Formula & System & Theory & Remark & Result \\
\hline
Si-H cleavage reaction between the F⁻ anion and silicon in aqueous media (cluster model: Si(SiH3)3-H) & 1 additional explicit water molecule(s), etchant 1 mol/L, associative pathway & ωB97M-V/SMD//B3LYP-D4 & this method missed its lab check; with so few waters the barrier may be far off & contribution of the gas-phase electronic energy to Δ‡G at T = 25 °C 23.8 kJ mol⁻¹; continuum solvation contribution to the Gibbs energy of activation at 25 °C 38.7 kJ mol⁻¹; zero-point correction to the Gibbs free energy barrier at 25 °C -28.1 kJ mol⁻¹; thermal enthalpy part of the Gibbs energy barrier at 25 °C 5.1 kJ mol⁻¹; entropic contribution (−TΔS‡) to the Gibbs free energy of activation at 25 °C 32.1 kJ mol⁻¹ \\
aqueous cleavage of the Si-B bond of SiH2(OH)-BH3⁻ (a cluster model of boron-doped silicon) by F⁻ with NH4⁺ & with 3 extra waters treated explicitly, 1 mol L⁻¹ preassembled etchant, direct pathway involving no adduct & ωB97M-V/SMD//B3LYP-D4 & this method missed its lab check & contribution of the gas-phase electronic energy to Δ‡G at T = 25 °C -57.4 kJ mol⁻¹; continuum solvation contribution to the Gibbs energy of activation at 25 °C 132.0 kJ mol⁻¹; zero-point correction to the Gibbs free energy barrier at 25 °C -1.2 kJ mol⁻¹; thermal enthalpy part of the Gibbs energy barrier at 25 °C -2.6 kJ mol⁻¹; entropic contribution (−TΔS‡) to the Gibbs free energy of activation at 25 °C 54.9 kJ mol⁻¹ \\
the aqueous cleavage of the Mo-O bond of MoO2(OH)-OMoO2OH (a cluster model of MoO3) by F⁻ & 2 further explicit waters, etchant at 1 mol/L, a path on which the metal first binds the new group & ωB97M-V/SMD//B3LYP-D4 & this method missed its lab check; the metal has fewer neighbors than in many solids, so may react far more easily than its film; the metal may hold too few waters; ωB97M-V's barriers on metals are below measured ones; forms with a further bridge, which can be much lower, were left out & contribution of the gas-phase electronic energy to Δ‡G at T = 25 °C 43.2 kJ mol⁻¹; continuum solvation contribution to the Gibbs energy of activation at 25 °C 18.5 kJ mol⁻¹; zero-point correction to the Gibbs free energy barrier at 25 °C -16.4 kJ mol⁻¹; thermal enthalpy part of the Gibbs energy barrier at 25 °C -1.8 kJ mol⁻¹; entropic contribution (−TΔS‡) to the Gibbs free energy of activation at 25 °C 2.6 kJ mol⁻¹ \\
the aqueous cleavage of the Si-O bond of SiF3-OZr(OH)3 (a cluster model of a silicate of Zr) by acid hydrolysis with H3O⁺ & 3 further explicit waters, etchant at 1 mol/L, associative path & ωB97M-V/SMD//B3LYP-D4 & this method missed its lab check; the metal has fewer neighbors than in many solids, so may react far more easily than its film; the metal may hold too few waters; forms with a further bridge, which can be much lower, were left out & contribution of the gas-phase electronic energy to Δ‡G at T = 25 °C 94.5 kJ mol⁻¹; continuum solvation contribution to the Gibbs energy of activation at 25 °C -45.5 kJ mol⁻¹; zero-point correction to the Gibbs free energy barrier at 25 °C -3.1 kJ mol⁻¹; thermal enthalpy part of the Gibbs energy barrier at 25 °C -8.0 kJ mol⁻¹; entropic contribution (−TΔS‡) to the Gibbs free energy of activation at 25 °C 19.0 kJ mol⁻¹ \\
water attack on the B–O bond of the [BF3–OSiH3]⁻ cluster (BSG model) in aqueous solution & model with 3 extra explicit waters, reacting directly in pure water without forming an adduct & ωB97M-V/SMD//B3LYP-D4 & this method missed its lab check & contribution of the gas-phase electronic energy to Δ‡G at T = 25 °C 112.6 kJ mol⁻¹; continuum solvation contribution to the Gibbs energy of activation at 25 °C 13.9 kJ mol⁻¹; zero-point correction to the Gibbs free energy barrier at 25 °C -4.1 kJ mol⁻¹; thermal enthalpy part of the Gibbs energy barrier at 25 °C 5.4 kJ mol⁻¹; entropic contribution (−TΔS‡) to the Gibbs free energy of activation at 25 °C 30.2 kJ mol⁻¹ \\
aqueous InCl2(H2O)-OIn(OH)2(H2O) + HF2⁻ reaction (In–O cleavage, In2O3 cluster model) & plus 3 explicit H2O, etchant conc. 1 M, route beginning with attachment of the incoming group to the metal & ωB97M-V/SMD//B3LYP-D4 & this method missed its lab check; the metal has fewer neighbors than in many solids, so may react far more easily than its film; the metal may hold too few waters; ωB97M-V's barriers on metals are below measured ones; forms with a further bridge, which can be much lower, were left out & contribution of the gas-phase electronic energy to Δ‡G at T = 25 °C 94.3 kJ mol⁻¹; continuum solvation contribution to the Gibbs energy of activation at 25 °C -33.3 kJ mol⁻¹; zero-point correction to the Gibbs free energy barrier at 25 °C -18.1 kJ mol⁻¹; thermal enthalpy part of the Gibbs energy barrier at 25 °C -1.6 kJ mol⁻¹; entropic contribution (−TΔS‡) to the Gibbs free energy of activation at 25 °C 2.0 kJ mol⁻¹ \\
aqueous Ge(OGeH3)(OH)2-OGeH3 + HF2⁻ reaction (Ge–O cleavage, GeO2 cluster model) & 1 M etchant, 3 more waters treated explicitly, associative channel & ωB97M-V/SMD//B3LYP-D4 & this method missed its lab check & contribution of the gas-phase electronic energy to Δ‡G at T = 25 °C -124.7 kJ mol⁻¹; continuum solvation contribution to the Gibbs energy of activation at 25 °C 83.0 kJ mol⁻¹; zero-point correction to the Gibbs free energy barrier at 25 °C 12.8 kJ mol⁻¹; thermal enthalpy part of the Gibbs energy barrier at 25 °C -2.1 kJ mol⁻¹; entropic contribution (−TΔS‡) to the Gibbs free energy of activation at 25 °C 61.0 kJ mol⁻¹ \\
aqueous-phase Si–Br bond breaking by F⁻ attack on a Si(SiH3)3–Br cluster representing silicon after halogen etching & 1 M etchant, 6 more waters treated explicitly, associative channel & ωB97M-V/SMD//B3LYP-D4 & this method missed its lab check; rough, as its top isn't a saddle & contribution of the gas-phase electronic energy to Δ‡G at T = 25 °C -45.6 kJ mol⁻¹; continuum solvation contribution to the Gibbs energy of activation at 25 °C 12.4 kJ mol⁻¹; zero-point correction to the Gibbs free energy barrier at 25 °C 3.5 kJ mol⁻¹; thermal enthalpy part of the Gibbs energy barrier at 25 °C 4.3 kJ mol⁻¹; entropic contribution (−TΔS‡) to the Gibbs free energy of activation at 25 °C 46.4 kJ mol⁻¹ \\
aqueous cleavage of the Si-O bond of Si(OH)3-OH by water (helped by F⁻) & 1 M etchant, 3 more waters treated explicitly, associative channel & ωB97M-V/SMD//B3LYP-D4 & this method missed its lab check & contribution of the gas-phase electronic energy to Δ‡G at T = 25 °C -25.5 kJ mol⁻¹; continuum solvation contribution to the Gibbs energy of activation at 25 °C 42.3 kJ mol⁻¹; zero-point correction to the Gibbs free energy barrier at 25 °C 5.9 kJ mol⁻¹; thermal enthalpy part of the Gibbs energy barrier at 25 °C -6.4 kJ mol⁻¹; entropic contribution (−TΔS‡) to the Gibbs free energy of activation at 25 °C 66.1 kJ mol⁻¹ \\
the aqueous oxidation of the Ge-Ge bond of Ge(GeH3)3-GeH3 (a cluster model of germanium) by peracetic acid with HF & 3 further explicit waters, etchant at 1 mol/L, its parts already together, one-step oxidation & ωB97M-V/SMD//B3LYP-D4 & this method missed its lab check; B3LYP-D4 and ωB97M-V disagree, so the saddle may be misplaced; probably too high, as this functional overestimates saddles with a long O-O bond; ωB97M-V's barriers for Ge and SiGe are far above those from measured etch rates & contribution of the gas-phase electronic energy to Δ‡G at T = 25 °C 144.1 kJ mol⁻¹; continuum solvation contribution to the Gibbs energy of activation at 25 °C -45.8 kJ mol⁻¹; zero-point correction to the Gibbs free energy barrier at 25 °C 0.0 kJ mol⁻¹; thermal enthalpy part of the Gibbs energy barrier at 25 °C 4.3 kJ mol⁻¹; entropic contribution (−TΔS‡) to the Gibbs free energy of activation at 25 °C 48.9 kJ mol⁻¹ \\
Si–N bond cleavage in SiF3-NHBH2 (a cluster model of SiBN) by H3PO4 in aqueous solution & 1 M etchant, 3 more waters treated explicitly, associative channel & ωB97M-V/SMD//B3LYP-D4 & this method missed its lab check; ωB97M-V's Si-N barriers are far below those from measured etch rates & contribution of the gas-phase electronic energy to Δ‡G at T = 25 °C 64.5 kJ mol⁻¹; continuum solvation contribution to the Gibbs energy of activation at 25 °C -64.4 kJ mol⁻¹; zero-point correction to the Gibbs free energy barrier at 25 °C 2.5 kJ mol⁻¹; thermal enthalpy part of the Gibbs energy barrier at 25 °C -3.4 kJ mol⁻¹; entropic contribution (−TΔS‡) to the Gibbs free energy of activation at 25 °C 62.8 kJ mol⁻¹ \\
aqueous Si(OH)2F-OSi(OH)3 + HF2⁻ reaction (Si–O cleavage, SiO2 cluster model) & 1 M etchant, 3 more waters treated explicitly, associative channel & ωB97M-V/SMD//B3LYP-D4 & this method missed its lab check & contribution of the gas-phase electronic energy to Δ‡G at T = 25 °C 81.1 kJ mol⁻¹; continuum solvation contribution to the Gibbs energy of activation at 25 °C -47.2 kJ mol⁻¹; zero-point correction to the Gibbs free energy barrier at 25 °C 4.0 kJ mol⁻¹; entropic contribution (−TΔS‡) to the Gibbs free energy of activation at 25 °C 4.2 kJ mol⁻¹ \\
the aqueous cleavage of the Si-N bond of Si(SiH3)3-NHSiH3 (a cluster model of silicon-rich nitride) by water & 3 further explicit waters, in pure water, associative path & ωB97M-V/SMD//B3LYP-D4 & this method missed its lab check; ωB97M-V's Si-N barriers are far below those from measured etch rates & contribution of the gas-phase electronic energy to Δ‡G at T = 25 °C 70.7 kJ mol⁻¹; continuum solvation contribution to the Gibbs energy of activation at 25 °C -24.3 kJ mol⁻¹; zero-point correction to the Gibbs free energy barrier at 25 °C 6.2 kJ mol⁻¹; thermal enthalpy part of the Gibbs energy barrier at 25 °C -2.7 kJ mol⁻¹; entropic contribution (−TΔS‡) to the Gibbs free energy of activation at 25 °C 52.3 kJ mol⁻¹ \\
NH3-assisted hydrolysis of the Si–N bond in the silicon oxynitride cluster model Si(OSiH3)(NH2)2-NHSiH3 in aqueous solution & 1 M etchant, 3 more waters treated explicitly, associative channel & ωB97M-V/SMD//B3LYP-D4 & this method missed its lab check; probably overstates the barrier, as another protonated group would leave first; ωB97M-V's Si-N barriers are far below those from measured etch rates & contribution of the gas-phase electronic energy to Δ‡G at T = 25 °C 73.7 kJ mol⁻¹; continuum solvation contribution to the Gibbs energy of activation at 25 °C -19.1 kJ mol⁻¹; zero-point correction to the Gibbs free energy barrier at 25 °C -6.9 kJ mol⁻¹; thermal enthalpy part of the Gibbs energy barrier at 25 °C -4.7 kJ mol⁻¹; entropic contribution (−TΔS‡) to the Gibbs free energy of activation at 25 °C 10.6 kJ mol⁻¹ \\
In–N bond scission in In(OH)F(H2O)-NHIn(OH)2(H2O), a molecular model of InN, via acidic hydrolysis with H3O⁺ in water & 3 extra explicit H2O, [etchant] = 1 M, hydrolysis pathway & ωB97M-V/SMD//B3LYP-D4 & this method missed its lab check; the metal has fewer neighbors than in many solids, so may react far more easily than its film; the metal may hold too few waters; ωB97M-V's barriers on metals are below measured ones; forms with a further bridge, which can be much lower, were left out & contribution of the gas-phase electronic energy to Δ‡G at T = 25 °C 132.1 kJ mol⁻¹; continuum solvation contribution to the Gibbs energy of activation at 25 °C -56.5 kJ mol⁻¹; zero-point correction to the Gibbs free energy barrier at 25 °C -0.8 kJ mol⁻¹; thermal enthalpy part of the Gibbs energy barrier at 25 °C -4.7 kJ mol⁻¹; entropic contribution (−TΔS‡) to the Gibbs free energy of activation at 25 °C 9.5 kJ mol⁻¹ \\
the aqueous cleavage of the Al-O bond of AlF2(H2O)-OAl(OH)2(H2O) (a cluster model of Al2O3) by F⁻ & 3 further explicit waters, etchant at 1 mol/L, a path on which the metal first binds the new group & ωB97M-V/SMD//B3LYP-D4 & this method missed its lab check; the metal has fewer neighbors than in many solids, so may react far more easily than its film; the metal may hold too few waters; ωB97M-V's barriers on metals are below measured ones; forms with a further bridge, which can be much lower, were left out & contribution of the gas-phase electronic energy to Δ‡G at T = 25 °C 89.8 kJ mol⁻¹; continuum solvation contribution to the Gibbs energy of activation at 25 °C -35.4 kJ mol⁻¹; zero-point correction to the Gibbs free energy barrier at 25 °C -13.3 kJ mol⁻¹; thermal enthalpy part of the Gibbs energy barrier at 25 °C 1.3 kJ mol⁻¹; entropic contribution (−TΔS‡) to the Gibbs free energy of activation at 25 °C -3.8 kJ mol⁻¹ \\
aqueous TaO(OH)2-OTaO(OH)2 + OH⁻ reaction (Ta–O cleavage, Ta2O5 cluster model) & 6 extra explicit H2O, [etchant] = 1 M, hydrolysis pathway & ωB97M-V/SMD//B3LYP-D4 & this method missed its lab check; the metal has fewer neighbors than in many solids, so may react far more easily than its film; the metal may hold too few waters; ωB97M-V's barriers on metals are below measured ones; forms with a further bridge, which can be much lower, were left out & contribution of the gas-phase electronic energy to Δ‡G at T = 25 °C 54.3 kJ mol⁻¹; continuum solvation contribution to the Gibbs energy of activation at 25 °C 0.6 kJ mol⁻¹; zero-point correction to the Gibbs free energy barrier at 25 °C 2.9 kJ mol⁻¹; thermal enthalpy part of the Gibbs energy barrier at 25 °C -2.2 kJ mol⁻¹; entropic contribution (−TΔS‡) to the Gibbs free energy of activation at 25 °C 2.8 kJ mol⁻¹ \\
the aqueous oxidation of the Si-Si bond of Si(OH)3-SiH2CH3 (a cluster model of carbon-doped silicon) by HO2⁻ & 3 further explicit waters, etchant at 1 mol/L, multistep oxidation & ωB97M-V/SMD//B3LYP-D4 & this method missed its lab check & contribution of the gas-phase electronic energy to Δ‡G at T = 25 °C 37.9 kJ mol⁻¹; continuum solvation contribution to the Gibbs energy of activation at 25 °C 1.7 kJ mol⁻¹; zero-point correction to the Gibbs free energy barrier at 25 °C -2.4 kJ mol⁻¹; thermal enthalpy part of the Gibbs energy barrier at 25 °C -1.5 kJ mol⁻¹; entropic contribution (−TΔS‡) to the Gibbs free energy of activation at 25 °C 4.8 kJ mol⁻¹ \\
the aqueous cleavage of the Ge-Si bond of GeH3-SiH3 (a cluster model of SiGe) by acid hydrolysis with H3O⁺ & 3 further explicit waters, etchant at 1 mol/L, direct path with no adduct & ωB97M-V/SMD//B3LYP-D4 & this method missed its lab check; ωB97M-V's barriers for Ge and SiGe are far above those from measured etch rates & contribution of the gas-phase electronic energy to Δ‡G at T = 25 °C 144.2 kJ mol⁻¹; continuum solvation contribution to the Gibbs energy of activation at 25 °C 11.2 kJ mol⁻¹; zero-point correction to the Gibbs free energy barrier at 25 °C -2.0 kJ mol⁻¹; thermal enthalpy part of the Gibbs energy barrier at 25 °C -1.7 kJ mol⁻¹; entropic contribution (−TΔS‡) to the Gibbs free energy of activation at 25 °C 51.9 kJ mol⁻¹ \\
aqueous SiF3-Ge(SiH3)3 + HF2⁻ reaction (Si–Ge cleavage, SiGe cluster model) & 1 M etchant, 3 more waters treated explicitly, associative channel & ωB97M-V/SMD//B3LYP-D4 & this method missed its lab check; the vibrations don't confirm a saddle; ωB97M-V's barriers for Ge and SiGe are far above those from measured etch rates & contribution of the gas-phase electronic energy to Δ‡G at T = 25 °C -92.3 kJ mol⁻¹; continuum solvation contribution to the Gibbs energy of activation at 25 °C 50.6 kJ mol⁻¹; zero-point correction to the Gibbs free energy barrier at 25 °C 7.0 kJ mol⁻¹; thermal enthalpy part of the Gibbs energy barrier at 25 °C 1.7 kJ mol⁻¹; entropic contribution (−TΔS‡) to the Gibbs free energy of activation at 25 °C 52.7 kJ mol⁻¹ \\
H2O2/HF oxidation of the Ge-H bond in the SiGe cluster model GeH(SiH3)2-H, in water & 3 extra explicit H2O, preassociated etchant at 1 mol/L, concerted oxidation & ωB97M-V/SMD//B3LYP-D4 & this method missed its lab check; B3LYP-D4 and ωB97M-V disagree, so the saddle may be misplaced; probably too high, as this functional overestimates saddles with a long O-O bond; ωB97M-V's barriers for Ge and SiGe are far above those from measured etch rates & contribution of the gas-phase electronic energy to Δ‡G at T = 25 °C 114.4 kJ mol⁻¹; continuum solvation contribution to the Gibbs energy of activation at 25 °C -2.8 kJ mol⁻¹; zero-point correction to the Gibbs free energy barrier at 25 °C -10.8 kJ mol⁻¹; thermal enthalpy part of the Gibbs energy barrier at 25 °C 2.8 kJ mol⁻¹; entropic contribution (−TΔS‡) to the Gibbs free energy of activation at 25 °C 44.8 kJ mol⁻¹ \\